Computed values

When pararammelsbergite (nickel diarsenide) is calculated with DFT (r2SCAN), the density is 7.21 g/cm³, the energy above competing phases is -53 meV/atom, the cohesive energy is 3.73 eV/atom and the states at Fermi level is 0.14 per eV per atom. In experiments on it, the density is 7.25 g/cm³ (α, directly measured density). We ran r2SCANh on CdLi2Se4Si2Te2 in No. 43 and found that its computed band gap is 3.0 eV. When NSnTe2Th in No. 129 is calculated with r2SCAN+rVV10, the density is 7.86 g/cm³, the cohesive energy is 4.85 eV/atom and the states at Fermi level is 0.282 per eV per atom. We ran r2SCAN+rVV10 on CsRh48Te8 in No. 10 and found that its volume is 18 Å³/atom.